Task: estimate the r2SCAN result for Mo at the Σ9 symmetric tilt grain boundary with [1-10] tilt axis and (114) habit plane in fcc Ir (energetically preferred site, 1.25 nm² of boundary area per solute atom).
Answer: closest Mo-Ir separation at the solute atom 2.67 Å, q_Bader of the Mo solute 1.23 e and site volume of the Mo solute from Voronoi tessellation 15.0 Å^3